* NaMnCr3S6 (space group C2): DFT-HSE06 volume 18.1 Å³/atom
* Na4Ni3FeO8 (space group C2/m): DFT-r2SCAN volume 10.0 Å³/atom
* sodium lanthanum iodide NaLaI₄ (space group No. 10): HSE06+D3 volume 39.4 Å³/atom
* BeLi₂SiO₄ (space group No. 82): r2SCANh calculated least direct gap 8.38 eV, density 2.74 g/cm³; vs expt.: BeLi2SiO4 (liberite, Pc): density 2.688 g/cm³